DFT results

With HSE06+SOC, we obtain for an InGaAs (In content 12.5%)/InAlP (In content 56.25%) heterostructure on GaAs(001) an electron barrier from the first layer into the second of 0.372 eV, a hole barrier from the first layer into the second of 0.742 eV, a calculated first layer's gap of 1.09 eV and a calculated second layer's gap of 2.20 eV.
With PBEsol, we obtain for Zr3P(121) surface (#62) a work function of 3.81 eV.
With r2SCAN+rVV10 with HSE06 band edges, we obtain for Fm-3m YN(100) on Fm-3m ScN(100) a valence offset (film less substrate) of -0.223 eV and a conduction offset (film less substrate) of -0.0812 eV.
Calculations on Pnma BeAl2O4(101) on P63mc AlN(11-20) with r2SCAN+rVV10 with HSE06 band edges yield a valence offset (film less substrate) of -1.81 eV and a conduction offset (film less substrate) of 0.952 eV.
Calculations on Pb (100) grown on SrRuO3 (101) with r2SCAN+rVV10 yield a work of separation of 1.62 J/m², a shortest distance across of 2.33 Å and a contact potential of -0.868 eV.
Calculations on PbS (100)/PbSe (100) with r2SCAN+rVV10 with HSE06 band edges yield a valence offset (film less substrate) of -0.0253 eV and a conduction offset (film less substrate) of 0.107 eV.
With a dielectric-dependent hybrid+SOC, we obtain for a β-(In0.25Ga0.75)2O3/β-Al0.75In0.25GaO3 heterostructure on β-In0.25Ga1.75O3(−201) (remark: this method failed a lab check: barrier for holes) a hole barrier from the first layer into the second of 0.175 eV.
With r2SCAN with hybrid band edges, we obtain for Mg0.6Al0.4O1.2 on a 4H-SiC substrate (remark: a learned potential made the glass) a hole barrier of 2.84 eV.